formula	symmetry	system	theory	remark	formation enthalpy [eV atom⁻¹]
BaPdAs<sub>2</sub>	Cmcm	-	r2SCAN	-	-0.93
Sr<sub>2</sub>TlTaO<sub>6</sub>	Fm-3m	-	PBEsol	-	-2.42
ZrGaIn2	I4/mmm	-	PET-OMAD-S (machine-learned potential)	-	-0.38
SrZnTeO<sub>5</sub>	C2/c	-	HSE06	-	-1.76
NiPt<sub>3</sub>Cu<sub>8</sub>	P-3m1	-	LDA	doubtful: it includes the strain energy of another functional's geometry	-0.06
HgZnPb2Bi4	I-4	-	LDA	-	0.16
MgCd<sub>2</sub>Se<sub>2</sub>Te	Imm2	-	r2SCAN	-	-0.89
Li2V2SeS5	P1	-	MACE-MPA-0 (machine-learned potential)	-	-0.77
L10 VRh	-	-	r2SCAN+rVV10	-	-0.40
PbSi<sub>5</sub>C<sub>6</sub>	Pmm2	-	r2SCAN	-	0.02
VAs4	C2/c	-	LDA	-	-0.15
PbCd<sub>5</sub>Te<sub>5</sub>S	R3	-	PBEsol+D3(BJ)	-	-0.23
NaCuGaBO4	I-4	-	MACE-MPA-0 (machine-learned potential)	-	-1.77
Ca<sub>2</sub>Ag	I4/mcm	-	vdW-DF3-opt1	-	-0.27
CsNaSe	P4<sub>2</sub>/mmc	-	HSE06	-	-0.98
Sn<sub>2</sub>Te<sub>2</sub>SeS	Pm	-	PET-OMat-S (machine-learned potential)	-	-0.18
RbPtO<sub>6</sub>I	P312	-	MACE-MPA-0 (machine-learned potential)	-	-0.89
Rb<sub>3</sub>TaTeSePo<sub>2</sub>	Cm	-	r2SCAN+D3(BJ)-ATM	-	-0.93
BTaO4	F-43m	-	PBEsol	-	-2.63
HfTa<sub>2</sub>S<sub>5</sub>Se	P3m1	-	rVV10	-	-1.23
Zn<sub>2</sub>SnSiAs<sub>4</sub>	I-42m	-	HSE06	-	-0.26
LaLuH4	P4/nmm	2 + 2 superlattice	r2SCAN	-	-0.72
RbLiTa2O6	Pmm2	-	HSE06	-	-2.71
NaBaBi	F-43m	-	r2SCAN	-	-0.89